First-principles data

Ag$_{2}$Cu$_{2}$LiZn$_{4}$ (space group Immm, #71) / SevenNet-0 (machine-learned potential) / K$_{0}$ 80 GPa
Ca6AlFeO2 (space group Fm-3m) / PET-OMat-S (machine-learned potential) / cell volume per atom 22.9 Å^3/atom